Computed values

With r²SCAN molecular dynamics, we obtain for the recoil ejection of H2O from the surface of hydroxylated monoclinic ZrO2(-111), with 2.3 terminal OH, 2.3 bridging OH and 2.3 H2O per nm² (kick along the outward normal to the group H2O as a whole, which has 1 O-Zr bond to the surface and whose O lies 0.23 Å below the highest atom, 1.33 nm² cell at 0 K, one trajectory after a recoil of 1.494 eV) (remark: may be off, as the trajectory didn't conserve energy well) a maximum atomic displacement in the slab as the H$_2$O clears the surface of 0.54 Å. With r²SCAN molecular dynamics, we obtain for the recoil ejection of CuH from the surface of initially clean Cu(110) with 1.4 H atoms added per nm² (kick along the outward normal to the group CuH as a whole with ligands that it shared with its neighbours, which has 7 Cu-Cu and 2 H-Cu bonds to the surface and whose Cu lies 0.51 Å below the highest atom, 0.72 nm² cell at 0 K, one trajectory after a recoil of 4.787 eV) a maximum atomic displacement in the slab as the CuH clears the surface of 0.22 Å. Calculations on the recoil ejection of AlCl from the surface of non-crystalline Al$_2$O$_3$ with OH, rearranged, then with added HCl at an areal density of 0.9 nm⁻² (kick along the outward normal to the group fragment of 1 Al and 1 Cl as a whole, which has 4 Al-O bonds to the surface and whose Al lies 2.50 Å below the highest atom, 1.11 nm² cell at 0 K, one trajectory after a recoil of 20.39 eV) with r²SCAN molecular dynamics (remark: a learned potential made the glass) yield a largest displacement in the slab (as the fragment of 1 Al and 1 Cl comes clear) of 1.17 Å. Calculations on the recoil ejection of SiCl from the surface of 2×1-reconstructed Si$_{0.5}$Ge$_{0.5}$(100) with one H on each dimer atom, modified by H-to-Cl replacement at 4.9 per nm² (kick along the outward normal to the group SiCl as a whole, which has 3 Si-Ge bonds to the surface and whose Si lies 2.03 Å below the highest atom, 1.22 nm² cell at 0 K, one trajectory after a recoil of 7.965 eV) with r²SCAN molecular dynamics yield a maximum atomic displacement in the slab as the SiCl clears the surface of 1.21 Å.